First-principles data

compound  symmetry  system  method  remark  formation energy per atom [eV per atom]
VS2  R-3m, No. 166  -  OFR2  doubtful: it includes the strain energy of another functional's geometry  -1.01
In2CrO6  I-42m, No. 121  -  LAK  -  -1.82
Li3AuZn  C2/c, No. 15  -  r2SCAN  -  -0.34
SrPdTe  I41md  -  PBEsol  -  -1.12
FeCo2Pt5  Imma, No. 74  -  SOGGA  doubtful: it includes the strain energy of another functional's geometry  -0.09
C14H8S2  P21/c  -  PBEsol+D3(BJ)  doubtful: it includes the strain energy of another functional's geometry  0.04
HfSiGe2O8  P-1  P-1 order with 50% unlike pairs  PBEsol  -  -2.35
YCoOsGe2  I-4m2, No. 119  -  LAK  doubtful: it includes the strain energy of another functional's geometry  -0.43
MgAl2N  P63/mmc, No. 194  -  PBEsol  -  -0.43
MgAgZn2Te4  Ama2  -  r²SCAN+SOC  -  -0.50
MnFe4Pt4Ni  P4mm, No. 99  -  PET-OMat-S (machine-learned potential)  -  -0.20
Cr7Ga  I4/mmm, No. 139  -  PBEsol  doubtful  0.02
Ta2GaC  R-3m  -  r²SCAN+SOC  doubtful: it includes the strain energy of another functional's geometry  -0.50
MgHfNbC  P2/m, No. 10  -  optB88-vdW  doubtful: it includes the strain energy of another functional's geometry  -0.41
Cu2CdSnS2Se2  P1, No. 1  P1 ordering, 50% unlike pairs  PET-MAD-S 1.6 (machine-learned potential)  -  -0.49
PdAu  Fd-3m, No. 227  -  MACE-MPA-0 (machine-learned potential)  -  -0.06